When Ge substituting for O in Ag3NO3Se [R3c] (1 in 12) is calculated with PBEsol, the substitution energy is 1.03 eV.
When nickel-site copper (site 3 of 4) in Ni4PdPtFe6 [P4mm, #99] (12.5% Cu) is calculated with r²SCAN, the mean density of states in a window of roughly ±0.4 eV centred on E_F is 0.644 states/eV per atom, the spin polarization ratio near the Fermi energy is -55.61 %, the total magnetic moment per cell is 41.21 μ_B and the largest local magnetic moment (spin contribution) is 3.010 μ_B.
When tin-site aluminum in Sn2Pd9Hf [P4/mmm, #123] (1 in 4) is calculated with LDA (remark: doubtful: it includes the strain energy of another functional's geometry), the substitution energy is -0.49 eV.
We ran LDA on a neutral nitrogen interstitial in Sc4As2SeS [P2/m, #10] (32-atom cell) and found that its mean density of states in a window of roughly ±0.4 eV centred on E_F is 0.385 states/eV per atom.
When a neutral gallium-site vacancy (site 2 of 2) in GaBP2 [P3m1, #156] (32-atom cell, from the pure elements) is calculated with HSE06 (remark: doubtful: it includes the strain energy of another functional's geometry), the E_form is 2.53 eV.
When gallium-site indium in GaIr5Mg2B2 [P4/mbm, #127] (1 in 4) is calculated with PBEsol, the substitution energy is 1.42 eV.
When cobalt-site copper (next to 6 Co, 2 Ge and 3 Si) in Co7Ge3Si [P3m1, #156] (1 in 21) is calculated with r²SCAN (remark: doubtful: the cells may differ in a second way, such as a distortion that only some of them made, so their differences needn't come from the stated change), the mean density of states in a window of roughly ±0.4 eV centred on E_F is 0.667 states/eV per atom and the spin polarization ratio near the Fermi energy is -33.48 %.
When a neutral scandium-site vacancy (next to 4 In and 8 Sc) in GaInSc6 [P4/mmm, #123] (32-atom cell) is calculated with r²SCAN (remark: doubtful: the average over energy may be far from the value at the Fermi level itself, and can even change the other way), the mean density of states in a window of roughly ±0.4 eV centred on E_F is 1.304 states/eV per atom.
We ran PBEsol on the TaSi2C3(11-20) surface [P3m1, #156] (5.6 Å film) and found that its E_surf is 0.81 J/m².
When silicon-site boron (site 2 of 2) in PdSi3P4 [I-42m, #121] (1 in 12) is calculated with r²SCAN, the substitution energy is 0.59 eV.
When the (100) surface of AgCd2GaSe4 [I-42m] (15.0 Å film) is calculated with HISS, the ionization energy is 6.83 eV.
We ran PBEsol on In2SeS [P2/m, #10] and found that its directional harmonic mean hole mass ⟨1/m_h*⟩⁻¹ is 0.288 m_e, its arithmetic mean of the Voigt and Reuss shear moduli is 19.81 GPa, its Young's modulus E in the Hill approximation is 49.41 GPa, its Hill-averaged Poisson ratio is 0.247 and its polycrystalline longitudinal sound velocity is 3.187 km s⁻¹.